{"formula": "HfPtS4", "case": "sheet", "xc": "HSE06@PBE", "theoretical band gap [eV]": 1.6}
{"formula": "W4S7Se", "sg": "P3m1", "case": "-3% uniaxial strain along [11-20]", "xc": "GFN1-xTB (tight binding)", "remark": "doubtful: it relaxed to a cell whose proportions differ from the given one's by over 8%", "theoretical band gap [eV]": 1.4}
{"formula": "Mo2SeTe3", "case": "two-dimensional crystal", "xc": "r2SCAN meta-GGA", "theoretical band gap [eV]": 1.3}
{"formula": "hexagonal WSi2", "sg": "P6422", "xc": "HSE03", "theoretical band gap [eV]": 0.3, "experiment": "WSi2 (hexagonal, P6222): band gap = 0.4 eV (film, from temperature dependence of resistivity, resistivity versus temperature)"}